DFT results

compound & system & functional & remark & result \\
\hline
non-crystalline In-Zn oxide of metal composition In:Zn = 1:3 & Zn atom (neighbours O at 1.91, 1.92 and 2.00 Å; nearest metal Zn at 3.00 Å; 2.01 Å from the defect) at an O vacancy (charge +1; the missing O was bonded to 1 In and 3 Zn; nearest metals Zn at 1.9 Å, Zn at 2.0 Å, Zn at 2.4 Å, In at 2.6 Å and Zn at 3.1 Å) & r²SCAN & a learned potential made the glass; it may ionize in a larger cell; this form is never the stable one in HSE06 & s-orbital spin population in the atom's PAW sphere 0.029 electrons; α minus β p-electron population in the atom's PAW sphere 0.032 electrons; nd↑ − nd↓ in the atom's PAW sphere 0.007 electrons \\
a-InGaZnO₄ at a low density of 5.53 g/cm³ & In atom (neighbours O at 2.06, 2.10 and 2.16 Å; nearest metal In at 3.28 Å; 2.38 Å from the defect) with the most spin in its sphere at an O vacancy (charge +1; the missing O was bonded to 3 In and 1 Ga; nearest metals Ga at 2.2 Å, In at 2.3 Å, In at 2.4 Å, In at 2.8 Å and In at 3.0 Å) & HSE06 on r²SCAN geometries & a learned potential made the glass; this form is never the stable one in HSE06 & s-orbital spin population in the atom's PAW sphere 0.194 electrons; α minus β p-electron population in the atom's PAW sphere 0.103 electrons; nd↑ − nd↓ in the atom's PAW sphere -0.002 electrons \\
a-InGaZnO (In:Ga:Zn = 4:1:1) & H atom (neighbours Ga at 1.79 Å (which has 4 O), In at 1.84 Å (5 O); nearest O at 2.47 and 2.49 Å) at an O vacancy holding one H (charge 0; as H on metal; the missing O was bonded to 1 In and 2 Ga; nearest metals In at 1.9 Å, Zn at 2.0 Å, In at 2.4 Å, In at 2.5 Å and Ga at 3.4 Å) & r²SCAN & a learned potential made the glass; the structure isn't a minimum in HSE06; this form is never the stable one in HSE06 & s-orbital spin population in the atom's PAW sphere 0.002 electrons \\
amorphous In-Ga oxide (In:Ga = 2:1) & H atom (neighbours Ga at 1.60 Å (which has 3 O), Ga at 2.05 Å (4 O); nearest O at 2.52 and 2.69 Å) at an O vacancy holding one H (charge 0; as H on metal; the missing O was bonded to 2 In and 2 Ga; nearest metals Ga at 1.9 Å, Ga at 2.1 Å, In at 2.2 Å, In at 2.6 Å and Ga at 3.4 Å) & r²SCAN & a learned potential made the glass; it may ionize in a larger cell; this form is never the stable one in HSE06 & s-orbital spin population in the atom's PAW sphere 0.009 electrons \\
a-InGaZnO (In:Ga:Zn = 3:1:2) & Zn atom (neighbours O at 1.95, 1.95 and 1.98 Å; H at 1.68 Å; nearest metal Ga at 3.15 Å; 1.68 Å from the defect) at interstitial H (charge 0; as H on metal; nearest metals Zn at 1.7 Å, Zn at 1.8 Å, Zn at 3.0 Å, In at 3.6 Å and In at 3.7 Å) & r²SCAN & a learned potential made the glass; the structure isn't a minimum in HSE06; this form is never the stable one in HSE06 & s-orbital spin population in the atom's PAW sphere 0.004 electrons; α minus β p-electron population in the atom's PAW sphere 0.017 electrons; nd↑ − nd↓ in the atom's PAW sphere 0.039 electrons \\
amorphous In-Ga-Zn oxide (In:Ga:Zn = 1:1:2) & Zn atom (neighbours O at 1.87, 1.90 and 1.96 Å; nearest metal In at 2.80 Å; 2.21 Å from the defect) at an O vacancy holding one H (charge 0; as H on metal; the missing O was bonded to 2 Ga and 1 Zn; nearest metals In at 1.9 Å, Zn at 2.2 Å, Ga at 2.7 Å, In at 3.0 Å and Ga at 3.1 Å) & HSE06 on r²SCAN geometries & a learned potential made the glass; it may ionize in a larger cell; this form is never the stable one in HSE06 & s-orbital spin population in the atom's PAW sphere 0.013 electrons; α minus β p-electron population in the atom's PAW sphere 0.018 electrons; nd↑ − nd↓ in the atom's PAW sphere 0.012 electrons \\
a-InGaZnO (In:Ga:Zn = 2:1:3) & Zn atom (neighbours O at 1.92, 1.95, 1.96 and 2.03 Å; nearest metal Zn at 2.87 Å; 4.13 Å from the defect) at an O vacancy (charge +1; the missing O was bonded to 1 In and 2 Zn; nearest metals Zn at 1.5 Å, In at 2.0 Å, Zn at 2.6 Å, Zn at 3.3 Å and Zn at 3.4 Å) & r²SCAN & a learned potential made the glass; it may ionize in a larger cell; this form is never the stable one in HSE06 & s-orbital spin population in the atom's PAW sphere 0.006 electrons; α minus β p-electron population in the atom's PAW sphere 0.006 electrons; nd↑ − nd↓ in the atom's PAW sphere 0.005 electrons \\
non-crystalline Ga-Zn oxide of metal composition Ga:Zn = 1:1 & O atom (neighbours Ga at 1.78 Å (which has 3 O), Ga at 1.82 Å (4 O); 2.78 Å from the defect) at an O vacancy holding two H (charge +1; as H2; the missing O was bonded to 2 Ga and 2 Zn; nearest metals Ga at 1.9 Å, Zn at 2.4 Å, Zn at 3.0 Å, Zn at 3.0 Å and Ga at 3.1 Å) & r²SCAN & a learned potential made the glass; this form is never the stable one in HSE06 & s-orbital spin population in the atom's PAW sphere 0.005 electrons; α minus β p-electron population in the atom's PAW sphere 0.046 electrons \\